First-principles data

1. Fe2PuCl8 (C2/m): r2SCAN+U+rVV10 electrons per atom (filled shells, Fe 3d) 6.1, band centre from the valence band top (filled shells, Fe 3d) -4.23 eV, electrons per atom (filled shells, Pu 6d) 2.1, electrons per atom (filled shells, Pu 5f) 5.0, band centre from the valence band top (filled shells, Pu 5f) -1.35 eV, electrons per atom (filled shells, Cl 3p) 5.4
2. Pd8Mn2As (P4/mmm): r2SCAN quadrupole coupling size (As) 16.5 MHz, highest NQR line (As) 8.26 MHz
3. Sn2Zn2La (I4/mmm), 119Sn Mössbauer spectrum: r2SCAN isomer shift against CaSnO3 or SnO2 (Sn) 2.17 mm/s, quadrupole splitting (Sn) 1.41 mm/s, field gradient Vzz (Sn) -17.0 ×10²¹ V/m², field gradient's asymmetry (Sn) 0.00
4. CuMnLa2As2O2 (P-4m2): r2SCAN nearest neighbours (La–O) 2.38 Å, nearest neighbours (Cu–As) 2.49 Å, nearest neighbours (Mn–As) 2.49 Å
5. La2RuIr3Ga4 (P-4m2): r2SCAN interband ε2 (0.5 eV) 45, interband ε2 (0.75 eV) 36, interband ε2 (1 eV) 29, interband ε2 (1.25 eV) 31, interband ε2 (1.5 eV) 33, interband ε2 (2 eV) 23
6. YSeO3Cl (Pnma): r2SCAN + spin-orbit coupling valence spin splitting 0.00 meV, valence spin splitting coefficient α 0.00 eV Å, conduction spin splitting 0.00 meV, conduction spin splitting coefficient α 0.00 eV Å
7. Ga7Au4Ca3 (C2/m): r2SCAN elastic constant (C46) -9.0 GPa
8. IrTi8Si2 (C2/m), 193Ir Mössbauer spectrum: r2SCAN isomer shift against Ir metal (Ir) 2.17 mm/s
9. CaIn2Ga (I4/mmm): r2SCAN field gradient Vzz (Ca) 0.19 ×10²¹ V/m², field gradient's asymmetry (Ca) 0.00, quadrupole coupling size (Ca) 0.190 MHz, highest NQR line (Ca) 0.041 MHz, field gradient Vzz (Ga) -3.35 ×10²¹ V/m², field gradient's asymmetry (Ga) 0.00
10. Al2Au4Y3 (C2/m): r2SCAN mean Bader basin volume (Y) 15.5 Å³, mean Bader basin volume (Au) 30.8 Å³, mean Bader basin volume (Al) 10.4 Å³
11. MnCa3Br2Cl6 (C2/m): r2SCAN+U+rVV10 electrons per atom (filled shells, Mn 3d) 5.2, band centre from the valence band top (filled shells, Mn 3d) -2.64 eV, electrons per atom (filled shells, Br 4p) 5.7, band centre from the valence band top (filled shells, Br 4p) -1.37 eV, electrons per atom (filled shells, Cl 3p) 5.7, band centre from the valence band top (filled shells, Cl 3p) -1.97 eV
12. Al4Y3Si2 (P-62m): r2SCAN plasma frequency 2.27 eV, rms Fermi velocity 3.12 ×10⁵ m/s, resistivity times mean free path 32.1 ×10⁻¹⁶ Ω m², lowest plasma frequency 1.96 eV, highest plasma frequency 2.80 eV, resistivity times mean free path along best axis 23.6 ×10⁻¹⁶ Ω m²
13. MoW3B4 (Imm2): r2SCAN mean Bader charge (W) 0.82 e, mean Bader charge (Mo) 0.76 e, mean Bader charge (B) -0.80 e
14. Al4Au3Ac2Ge (P-4m2): r2SCAN reflectance (450 nm) 52 %, reflectance (550 nm) 51 %, reflectance (633 nm) 49 %, reflectance (650 nm) 50 %
15. MgCdSe2 (Pmn21): r2SCAN+rVV10 electron density of states mass 0.15 m_e, effective density of conduction states at 300 K 1.5e+18 per cm³, distance to the next conduction band 1.30 eV, hole mass 0.72 m_e, hole density of states mass 2.0 m_e, effective density of valence states at 300 K 7e+19 per cm³
16. Fe2HoGe2 (I4/mmm): r2SCAN reflectance (450 nm) 41 %, reflectance (550 nm) 46 %, reflectance (633 nm) 52 %, reflectance (650 nm) 52 %
17. C15H19NO2 (P-1): HSE06 theoretical band gap 5.7 eV
18. CsCN5 (P21/c): r2SCAN elastic constant (C46) 1.9 GPa
19. Rh3Ti2Ge (Cmmm): r2SCAN colour CIELAB (L*) 77, colour CIELAB (a*) 0.00, colour CIELAB (b*) -3, colour CIELAB (C*) 3
20. HgCdBr2 (R-3m): r2SCAN+rVV10 energy above hull 80 meV/atom, cohesive energy 1.97 eV/atom, density 6.36 g/cm³, formation energy with spin-orbit coupling -0.681 eV/atom
21. MgBr2·2H2O (C2/m): r2SCAN+rVV10 energy above hull 0.0 meV/atom, cohesive energy 3.54 eV/atom, density 2.91 g/cm³
22. Sc3RhPd2 (P4/mmm): r2SCAN formation energy -1.0 eV/atom
23. Sn3NiCe (Cmmm): r2SCAN mean Bader charge (Ce) 1.42 e, mean Bader charge (Ni) -0.60 e, mean Bader charge (Sn) -0.27 e
24. Sn2ScY3C (Immm): r2SCAN field gradient Vzz (C) 0.90 ×10²¹ V/m², field gradient's asymmetry (C) 0.12